Calculated properties

| Compound | Case | Theory | Remark | C–H bond length in charge state 0 [Å] | Carbon–hydrogen harmonic stretching wavenumber, charge state 0 [cm-1] | Anharmonic C–H stretch-mode frequency at charge state 0 [cm-1] | Harmonic C-D stretch wavenumber at charge state 0 [cm-1] | Anharmonic C-D stretching frequency, charge state 0 [cm-1] |
|---|---|---|---|---|---|---|---|---|
| C on Si's site with added H near the interface of nitrided SiO2 on 4H-SiC(11-20) | 6.8 Å into the 4H-SiC from interface 1 | r²SCAN | one site in one model; the passivant doesn't stay bonded at the defect; this method missed its lab check | 1.100 | 2774 | 2472 | 2037 | 1878 |